[PBEsol] indium aluminum nitride In₇AlN₈ (P3m1, No. 156), neutral V_N center (site 1 of 8), 48-atom cell (remark: doubtful: the moment doesn't fit the electron count, so bands are partly filled on this k-mesh): net spin moment of the cell = 0.741 μB, largest spin moment on one atom = 0.061 μB
[HSE06] Ag2CdGeS4 (Pmn21), Be substituting for Ge, 1 in 4 (remark: doubtful): net spin moment of the cell = 1.996 μB
[SOGGA] In₄Ga₂AsSb₅ (P3m1, No. 156), neutral Sb_In center (site 1 of 4), 36-atom cell (remark: doubtful): net spin moment of the cell = 0.373 μB, largest spin moment on one atom = 0.047 μB
[mBEEF] andalusite (Al₂SiO₅), Cd_Al center (5-fold site), 1 in 8: net spin moment of the cell = 0.999 μB, largest spin moment on one atom = 0.211 μB
[MN15-L] BaTiAs₂O₈ (P3̄, No. 147), Cl_O center (4-fold site), 1 in 24: net spin moment of the cell = 1 μB, largest spin moment on one atom = 0.306 μB
[r²SCAN] scandium indium gallium nitride ScInGaN₃ (Cc, No. 9), neutral V_Sc center, 36-atom cell: net spin moment of the cell = 3 μB, largest spin moment on one atom = 0.675 μB
[PBEsol] strontium titanium fluoride SrTiF₅ (C2/c, No. 15), Pb_Ti center, 1 in 4: net spin moment of the cell = 2 μB, largest spin moment on one atom = 0.656 μB
[LAK] chalcopyrite magnesium germanium phosphide, Ag_Ge center, 12.5% Ag: net spin moment of the cell = 3 μB, largest spin moment on one atom = 0.345 μB
[PBEsol] ilmenite-type zinc metatitanate, Pd_Zn center, 1 in 8: net spin moment of the cell = 2 μB, largest spin moment on one atom = 1.134 μB
[PBEsol] digallium pentatelluride (I4/m, No. 87), Cr_Te center (4-fold site), 1 in 20: net spin moment of the cell = 4 μB, largest spin moment on one atom = 3.389 μB
[r²SCAN] Fe₃Ni intermetallic (I4/mmm, No. 139), Au_Ni center, 1 in 9: net spin moment of the cell = 82.34 μB, largest spin moment on one atom = 3.052 μB
[r²SCAN] SrNi2V2O8 (R-3), S substituting for O (4-fold site), 1 in 32: net spin moment of the cell = 0.000 μB, largest spin moment on one atom = 1.630 μB
[PBEsol] Ru₂IrCo intermetallic (P6̄m2, No. 187), Pt_Co center, 25% Pt (remark: doubtful): net spin moment of the cell = 2.408 μB
[PBEsol] sodium lithium zinc oxide NaLiZnO₂ (C2/m, No. 12), Co_Li center, 1 in 6: net spin moment of the cell = 2.074 μB, largest spin moment on one atom = 1.848 μB
[r²SCAN+rVV10] zincblende aluminum nitride, Li_Al center, 1 in 27: net spin moment of the cell = 2 μB, largest spin moment on one atom = 0.322 μB
[PBEsol] Rb2MnI6 (Fm-3m), neutral I-on-Mn antisite, 36-atom cell: net spin moment of the cell = 10 μB, largest spin moment on one atom = 3.553 μB
[r²SCAN+rVV10] B-niobium pentoxide (C2/c, No. 15), Al_Nb center, 1 in 8: net spin moment of the cell = 2 μB, largest spin moment on one atom = 0.795 μB
[PBEsol] Rb₂ZnAsH (P2₁/m, No. 11), neutral V_H center, 30-atom cell: net spin moment of the cell = 1 μB, largest spin moment on one atom = 0.078 μB
[HLE16] IGZO (R3m, No. 160), Ir_Ga center, 1 in 4: net spin moment of the cell = 1.999 μB
[mBEEF] KTl2TaSe4 (I-42m), Cd substituting for Tl, 12.5% Cd (remark: doubtful): net spin moment of the cell = 0.998 μB, largest spin moment on one atom = 0.220 μB
[PBEsol] YTiSi₂O₇ (C2, No. 5), neutral Tiᵢ center, 33-atom cell: net spin moment of the cell = 5 μB, largest spin moment on one atom = 1.058 μB
[LDA+U] monoclinic gallium oxide, Ni_Ga center (6-fold site), 25% Ni: net spin moment of the cell = 3 μB, largest spin moment on one atom = 2.069 μB
[r²SCAN] Gd2CuS2Te2O14 (P-1), neutral O vacancy (site 1 of 7), 42-atom cell: net spin moment of the cell = 30 μB, largest spin moment on one atom = 6.938 μB
[r²SCAN] SiBiTe3, neutral Si vacancy in a sheet, 30-atom cell (remark: doubtful: the moment doesn't fit the electron count, so bands are partly filled on this k-mesh): net spin moment of the cell = 1 μB, largest spin moment on one atom = 0.051 μB